DFT results

Task: estimate the PBEsol on HSE06 geometries result for the complex formed by a Si-for-Hf substitution and a F-for-O substitution (Si_{Hf}–F_{O}) in hafnium oxide (HfO₂) (Pca2₁, orthorhombic) (charge 0, spin 1/2, on the O site with 3 Hf at a mean 2.10 Å, about C1 symmetry, nucleus: Si with 3 O at 1.69 to 1.72 Å, part of the defect and with the most spin) (remark: this charge is never the stable one; the electron may be partly the host's own).
Answer: spin-up minus spin-down electron count in the atom's Voronoi cell 0.556 electrons

Q: What does r2SCAN on HSE06 geometries give for the complex formed by a N-for-C substitution and a B-for-C substitution (N_{C}–B_{C}) in zinc-blende silicon carbide (3C polytype, charge +1, spin 1/2, about Cs symmetry, nucleus: Si with 3 C at 1.89 Å and 1 B at 1.94 Å, 1.94 Å from the atom with the most spin)?
A: The spin-up minus spin-down electron count in the atom's Voronoi cell is -0.001 electrons.

Task: estimate the PBEsol on HSE06 geometries result for Hf on Ga's site next to Li on Ga's site in beta-Ga2O3 (C2/m) (charge +1, spin 1, on the Ga site with 4 O at a mean 1.84 Å and the Ga site with 6 O at a mean 2.00 Å, about C1 symmetry, nucleus: Ga with 4 O at 1.82 to 1.89 Å, 3.55 Å from the atom with the most spin).
Answer: spin-up minus spin-down electron count in the atom's Voronoi cell -0.004 electrons

Task: estimate the HSE06 result for the complex formed by a Sc-for-Zr substitution and a N-for-O substitution (Sc_{Zr}–N_{O}) in monoclinic zirconia (charge -1, spin 1/2, on the O site with 4 Zr at a mean 2.21 Å, about C1 symmetry, nucleus: Sc with 6 O at 2.03 to 2.26 Å and 1 N at 2.56 Å, part of the defect, 2.56 Å from the atom with the most spin) (remark: this charge is never the stable one).
Answer: spin-up minus spin-down electron count in the atom's Voronoi cell 0.022 electrons, PAW-sphere p spin population of the atom 0.003 electrons and integrated d spin density inside the atomic PAW sphere 0.014 electrons

Q: What does r2SCAN on HSE06 geometries give for the complex formed by a substitutional S dopant and a substitutional Ga dopant (S_{Si}–Ga_{Si}) in silicon (Si) (charge 0, spin 1/2, about C3v symmetry, nucleus: Ga with 3 Si at 2.38 Å and 1 S at 2.59 Å, part of the defect, 4.0 Å from the atom with the most spin) (remark: probably depends on the cell's size)?
A: The spin-up minus spin-down electron count in the atom's Voronoi cell is 0.021 electrons.